Simulation summary

With PBEsol on r²SCAN+rVV10 geometries, we obtain for rutile TiO2 with 1 Y for Ti and 1 F for O in 8 formula units (lowest arrangement found, stress-free, space group Cm, the ideal rutile cell's axes a ≤ b) (remark: not checked against measurements) a mean Born effective charge Z*<sub>aa</sub> of O of -2.83 e, a mean Born effective charge Z*<sub>bb</sub> of O of -2.83 e, a mean cc component of the Born effective charge tensor of O of -3.30 e, a mean Born effective charge Z*<sub>aa</sub> of F of -1.55 e, a mean Born effective charge Z*<sub>bb</sub> of F of -1.55 e and a mean cc component of the Born effective charge tensor of F of -2.00 e.

Calculations on the SiH<sub>4</sub> + Cl → SiH<sub>3</sub> + HCl reaction with all species adsorbed on W(110) with rev-vdW-DF2 (remark: not checked against measurements) yield a Δ<sub>r</sub>E for separately adsorbed species of 2.01 eV.

Calculations on a Ga atom (bonded to 4 O; 3.18 Å from the defect) at interstitial H (charge -1; as H on metal; nearest metals Ga at 1.5 Å, Ga at 3.2 Å and In at 4.0 Å) in a-InGaZnO<sub>4</sub> (low density, 4.75 g/cc) with r2SCAN (remark: such values missed their lab check; a learned potential made the glass; usually not the lowest form at this charge) yield a ⁷¹Ga quadrupole coupling C_Q (eQV_zz/h) of -14.3 MHz and an asymmetry η<sub>Q</sub> of the quadrupole coupling tensor of 0.50.

With HSE06-D3//r²SCAN+rVV10, we obtain for GaMe3 adsorbed on bare β-Ga2O3(010) (coverage 0.73 per nm², reacted: split into GaC2H6 (on O) and CH3 (on Ga), 1 Ga-C bond opened) (remark: not checked against measurements; the surface is metastable, as it has a lower form; other products may be lower) an energy change on reactive adsorption of the gas-phase molecule (negative if exothermic) of -3.55 eV.

With transition-state theory on HSE06-D3(BJ)//r²SCAN+rVV10, we obtain for the reaction [C5HF6O2]* + HfCp(NMe2)3 → NMe2* + [C5HF6O2]Hf(C5H5)(NMe2)2* (HfCp(NMe2)3 = (cyclopentadienyl)tris(dimethylamido)hafnium) at a full inhibitor layer of hexafluoroacetylacetone (enol) (bound by Hhfac + OH* → C5HO2F6* + H2O; 2.5 per nm²), less one molecule per cell, on amorphous HfO2 with 6.7 OH per nm² (1.19 nm² cell, gas at 10 Pa) (remark: not checked against measurements; from a constrained structure, not a true saddle; one patch of a glass that a learned potential made; the product can fall back, so it assumes a further step that takes 1 s; the reference layer relaxed to a lower form; with estimated vibrations) a log10 of the net rate per site in s⁻¹ at 150 °C, ignoring competing reactions of -23.0, a log10 of the net rate per site in s⁻¹ at 250 °C, ignoring competing reactions of -20.0 and a log10 of the net rate per site in s⁻¹ at 350 °C, ignoring competing reactions of -19.2.

Calculations on an O atom (bonded to 4 In; 3.27 Å from the defect) at interstitial H (charge +1; as a hydroxyl; nearest metals Zn at 2.7 Å, In at 2.7 Å, In at 2.9 Å, Zn at 3.0 Å and In at 3.2 Å) in a-InZnO (In:Zn = 2:1) with LAK on r²SCAN geometries (remark: such values missed their lab check; a learned potential made the glass) yield a NQCC C_Q for ¹⁷O of 0.93 MHz.

Calculations on Ti5Si4 (P41212) with rev-vdW-DF2 yield a volume per atom of 15.1 Å3/atom.

Calculations on the surface reaction CH<sub>3</sub>CH(CH<sub>3</sub>)OH_ads → CH<sub>3</sub>CH(CH<sub>2</sub>)OH_ads + H_ads on single-crystal Co(0001) with harmonic transition-state theory on rev-vdW-DF2 (remark: this method missed its lab check on barriers) yield a log10(k<sub>f</sub>/s⁻¹) at 200 °C of 4.4, a log10(k<sub>f</sub>/s⁻¹) at 300 °C of 5.7, a log10(k<sub>f</sub>/s⁻¹) at 400 °C of 6.7, a base-10 logarithm of the per-site reverse rate constant in s⁻¹ at 300 °C and unit coverages of 6.5 and a log10 γ at 300 °C, γ = reaction probability per gas-surface collision of -5.0.

Calculations on Ag migration by the vacancy mechanism in HfN (Fm-3m) (on N's site, paired with a vacancy of N) with PBEsol on r²SCAN geometries (remark: not checked against measurements) yield an E<sub>b</sub>(solute–vacancy), with E<sub>b</sub> > 0 for attraction of 0.13 eV.

Calculations on an ordered monolayer of the carboxylic acid C11H5F17O2 (R-COOH → RCOO* + ½ H2, R = 1H,1H,2H,2H-perfluorodecyl) on bare Cu(100) with r²SCAN+rVV10 on rev-vdW-DF2 geometries (remark: not checked against measurements; a small difference, which magnifies errors) yield an energy change per molecule added on taking the packing density from 2.25 to 2.63 per nm² (negative if energy is released) of -1.9 eV and an energy change per molecule added on taking the packing density from 2.63 to 3.16 per nm² (negative if energy is released) of -1.2 eV.

With HSE06 on r²SCAN+rVV10 geometries, we obtain for 2H-MoSe<sub>2</sub> (space group P63/mmc) doped with 2.0×10²¹ cm⁻³ niobium occupying 12.5% of the molybdenum sites (bulk layered host at its undoped r2SCAN+rVV10 lattice constants, regularly spaced neutral dopants, without spin-orbit effects) (remark: this method missed its lab check) a conductivity effective mass along c for the undoped host with rigid bands at the same hole concentration of 1.57 m_0 and a Drude optical mass transverse to c for the rigid valence bands of the undoped host with the same number of holes of 0.816 m_0.

Calculations on the tetragonal (P42/nmc) phase of HfO<sub>2</sub> doped with Sc on 12.5% of cation sites, with 3.12% of the O sites vacant for charge compensation (film constrained in plane to the (001) net of the polar phase, biaxially strained by -2%, own lowest-energy orientation, alloy modeled by one Hf<sub>28</sub>Sc<sub>4</sub>O<sub>62</sub> SQS) with LDA (remark: the same calculation in r2SCAN+rVV10 missed its lab check) yield a ⟨ε^S⟩, static relative permittivity of 30.8, a total (electronic + ionic) out-of-plane dielectric constant at fixed strain, with the fourfold axis normal to the film of 21.5, a minimum principal value of the static relative permittivity tensor at fixed strain of 21.5, an intermediate principal clamped static permittivity ε^S of 32.7 and a highest principal static relative permittivity at constant strain of 38.1.